Si in Fd-3m, cubic, palladium interstitial at the 30° Shockley partial, Burgers vector 1/6⟨112⟩, line along ⟨110⟩, glide plane (111), core structure: glide set, with its core atoms paired along the line, one defect per 15.4 Å of line by HSE06 on r2SCAN geometries (remark: the same calculation in r2SCAN missed its lab check) → binding energy to the dislocation (positive if they attract, Fermi level 0.16 eV above the valence band) 0.76 eV, binding energy to the dislocation (positive if they attract, Fermi level 1.11 eV above the valence band) 0.76 eV